We ran MACE-MPA-0 (machine-learned potential) on TaN (P63mc) (remark: doubtful: it relaxed to a cell whose proportions differ from the given one's by over 8%) and found that its E − E(WC-type) is 264.5 meV per atom.